* 3-layer stack of α-In2Se3-type In2S3 (fourfold side down) in AbBcA BcCaB CaAbC stacking, stacking notation starts at the bottom, capitals mark anions: rev-vdW-DF2 with spin-orbit coupling (remark: not checked against measurements; rough, as the gap is nearly or fully closed) atom-averaged electrostatic potential of layer 2 minus that of layer 1 (counting from the bottom) -746.6 mV, atom-averaged electrostatic potential of layer 3 minus that of layer 2 (counting from the bottom) -721.8 mV
* a 6-layer stack of MoS2 in AbA CaC AbA BcB AbA BcB stacking, sites lettered from the bottom, anions in capitals: HSE06 on r²SCAN+rVV10 geometries (remark: not checked against measurements) atom-averaged electrostatic potential of layer 2 minus that of layer 1 (counting from the bottom) 55.8 mV, atom-averaged electrostatic potential of layer 3 minus that of layer 2 (counting from the bottom) -50.4 mV, atom-averaged electrostatic potential of layer 4 minus that of layer 3 (counting from the bottom) -50.7 mV, atom-averaged electrostatic potential of layer 5 minus that of layer 4 (counting from the bottom) 49.3 mV, atom-averaged electrostatic potential of layer 6 minus that of layer 5 (counting from the bottom) -55.8 mV
* WS2 6-layer with stacking sequence AbA/BcB/CaC/BcB/CaC/BcB, stacking notation starts at the bottom, capitals mark anions: HSE06 on r²SCAN+rVV10 geometries (remark: not checked against measurements) atom-averaged electrostatic potential of layer 2 minus that of layer 1 (counting from the bottom) -41.7 mV, atom-averaged electrostatic potential of layer 3 minus that of layer 2 (counting from the bottom) -48.8 mV, atom-averaged electrostatic potential of layer 4 minus that of layer 3 (counting from the bottom) 49.0 mV, atom-averaged electrostatic potential of layer 5 minus that of layer 4 (counting from the bottom) -49.1 mV, atom-averaged electrostatic potential of layer 6 minus that of layer 5 (counting from the bottom) 41.3 mV
* 6-layer stack of BN in Ab Bc Ca Ab Ca Bc stacking, stacking notation starts at the bottom, capitals mark anions: HSE06 on r²SCAN+rVV10 geometries (remark: not checked against measurements) atom-averaged electrostatic potential of layer 2 minus that of layer 1 (counting from the bottom) 134.5 mV, atom-averaged electrostatic potential of layer 3 minus that of layer 2 (counting from the bottom) 119.7 mV, atom-averaged electrostatic potential of layer 4 minus that of layer 3 (counting from the bottom) 114.4 mV, atom-averaged electrostatic potential of layer 5 minus that of layer 4 (counting from the bottom) -115.3 mV, atom-averaged electrostatic potential of layer 6 minus that of layer 5 (counting from the bottom) -134.1 mV